Within r2SCAN, ordered Mg₀.₅Hg₀.₅S (I4̄2d, tetragonal) is found to have a lowest zone-centre optic mode frequency (negative when imaginary) of 34.57 1/cm, a Tr(κL)/3 at 300 K of 1.327 W/(m·K), a κL (⊥ c, 300 K) of 1.332 W/(m·K) and a direction-averaged lattice contribution to the thermal conductivity at 300 K with every element isotopically pure of 1.349 W/(m·K).

thallium bismuth diselenide (R3m, rhombohedral) was studied in r2SCAN, where its lowest zone-centre optic mode frequency (negative when imaginary) equals 39.04 1/cm.

AlFeO₂Sr₆ (Fm3̄m, cubic) (ε_[111] = -1.5%, uniaxial) was studied in PBEsol, where its lowest zone-centre optic mode frequency (negative when imaginary) equals -37.29 1/cm.

Within CHGNet 0.3.0 (machine-learned potential), VPbO2 (R-3m) is found to have a lowest zone-centre optic mode frequency (negative when imaginary) of -46.80 1/cm.

ordered ZnGe₀.₅Si₀.₅P₂ (I4̄2m, tetragonal) was studied in PET-OMat-S (machine-learned potential), where its lowest zone-centre optic mode frequency (negative when imaginary) equals 113.7 1/cm, its Tr(κL)/3 at 300 K equals 31.00 W/(m·K), its κL (⊥ c, 300 K) equals 32.67 W/(m·K), its phonon thermal conductivity along the c-axis at 300 K equals 27.65 W/(m·K) and its direction-averaged lattice contribution to the thermal conductivity at 300 K with every element isotopically pure equals 32.95 W/(m·K).

Sc₃SiTe₂ (Immm, orthorhombic) was studied in HSE06, where its lowest zone-centre optic mode frequency (negative when imaginary) equals 74.87 1/cm.

Within PBEsol, macedonite (lead(II) titanate) (remark: doubtful: it relaxed to a cell whose proportions differ from the given one's by over 8%) is found to have a lowest zone-centre optic mode frequency (negative when imaginary) of 93.64 1/cm.

Within HSEsol, Ca₂Ga₄Sr (Immm, orthorhombic) is found to have a lowest zone-centre optic mode frequency (negative when imaginary) of 70.60 1/cm.